Calculated properties

## Al$_3$P$_2$Bi (space group P$\bar{4}$m2)
PET-MAD-S 1.6 (machine-learned potential) results
lowest optical phonon at the zone centre (negative if imaginary): 39.50 cm⁻¹
mean lattice thermal conductivity at 300 K: 16.79 W/(m K)
lattice thermal conductivity across the c axis at 300 K: 21.91 W/(m K)
lattice thermal conductivity along the c axis at 300 K: 6.541 W/(m K)
mean lattice thermal conductivity at 300 K with a single isotope of each element: 16.79 W/(m K)